Calculated properties

With r2SCAN meta-GGA, we obtain for Zr on Si's site in Si2CN4 (Aea2) (remark: the spin is unsure) a no. of unpaired e⁻ (charge 0) of 0.0, a no. of unpaired e⁻ (charge -2) of 0.0, a no. of unpaired e⁻ (charge -3) of 1 and a Zr site-projected magnetic moment inside the PAW augmentation sphere, defect charge -3 of 0.49 μ_B.

Calculations on Al-site Pd in Al3 Ga1 P4 (P-43m) (atomically ordered alloy) with r2SCAN meta-GGA (remark: the spin is unsure) yield a no. of unpaired e⁻ (charge +2) of 1, a no. of unpaired e⁻ (charge -2) of 1, a Pd site-projected magnetic moment inside the PAW augmentation sphere, defect charge +2 of 0.23 μ_B and a Pd site-projected magnetic moment inside the PAW augmentation sphere, defect charge -2 of 0.37 μ_B.

Calculations on O-site P in hafnon (HfSiO4) with r2SCAN meta-GGA yield a no. of unpaired e⁻ (charge +7) of 0.0.

With r2SCAN+rVV10, we obtain for As-site Pd in alpha-As2Se3 (Wyckoff position 4e, coordinated by 3 Se at 2.42 Å on average) (remark: the spin is unsure) a no. of unpaired e⁻ (charge +1) of 0.0, a no. of unpaired e⁻ (charge 0) of 1, a no. of unpaired e⁻ (charge -3) of 0.0 and a Pd site-projected magnetic moment inside the PAW augmentation sphere, defect charge 0 of 0.31 μ_B.

Calculations on Bi on Ga's site in zinc-blende GaP (F-43m) with r2SCAN meta-GGA yield a no. of unpaired e⁻ (charge +2) of 0.0, a no. of unpaired e⁻ (charge +1) of 1, a no. of unpaired e⁻ (charge 0) of 0.0 and a Bi site-projected magnetic moment inside the PAW augmentation sphere, defect charge +1 of 0.01 μ_B.

With r2SCAN meta-GGA, we obtain for Ag at an interstitial site in inverse spinel Zn2SnO4 (P4_122) (remark: the spin is unsure; a lower state may be missing; the guest may have taken a host atom's site) a no. of unpaired e⁻ (charge +4) of 1 and an Ag site-projected magnetic moment inside the PAW augmentation sphere, defect charge +4 of 0.27 μ_B.

Calculations on Al-site Pb in MgAl2O4 spinel with r2SCAN meta-GGA yield a no. of unpaired e⁻ (charge +1) of 0.0, a no. of unpaired e⁻ (charge 0) of 1, a no. of unpaired e⁻ (charge -1) of 0.0 and a Pb site-projected magnetic moment inside the PAW augmentation sphere, defect charge 0 of 0.28 μ_B.

Calculations on Mg-site K in Mg1 Se4 Zn3 (P-43m) (atomically ordered alloy) with r2SCAN meta-GGA yield a no. of unpaired e⁻ (charge +1) of 0.0, a no. of unpaired e⁻ (charge 0) of 1 and a no. of unpaired e⁻ (charge -1) of 0.0.

With r2SCAN meta-GGA, we obtain for Ta on La's site in cubic La2O3 (Ia-3) (on the 24d site with 6 O neighbours at a mean 2.45 Å) (remark: the spin is unsure) a no. of unpaired e⁻ (charge +1) of 1.

With r2SCAN meta-GGA, we obtain for Ce-site Li in ceria (CeO2) (remark: the spin is unsure) a no. of unpaired e⁻ (charge +1) of 2, a no. of unpaired e⁻ (charge 0) of 1, a no. of unpaired e⁻ (charge -3) of 0.0, a Li site-projected magnetic moment inside the PAW augmentation sphere, defect charge +1 of 0.00 μ_B and a Li site-projected magnetic moment inside the PAW augmentation sphere, defect charge 0 of 0.00 μ_B.

Calculations on Ag at an interstitial site in yttrium aluminum garnet (Y3Al5O12) with r2SCAN meta-GGA (remark: the spin is unsure; a lower state may be missing) yield a no. of unpaired e⁻ (charge +3) of 0.0, a no. of unpaired e⁻ (charge +2) of 1, a no. of unpaired e⁻ (charge +1) of 0.0 and an Ag site-projected magnetic moment inside the PAW augmentation sphere, defect charge +2 of 0.38 μ_B.

With r2SCAN+rVV10, we obtain for Mg-site Fe in Mg1 Se2 Zn1 (P-4m2) (atomically ordered alloy) a no. of unpaired e⁻ (charge +1) of 5, a no. of unpaired e⁻ (charge 0) of 4, a no. of unpaired e⁻ (charge -1) of 3, a Fe site-projected magnetic moment inside the PAW augmentation sphere, defect charge +1 of 3.75 μ_B, a Fe site-projected magnetic moment inside the PAW augmentation sphere, defect charge 0 of 3.44 μ_B and a Fe site-projected magnetic moment inside the PAW augmentation sphere, defect charge -1 of 2.76 μ_B.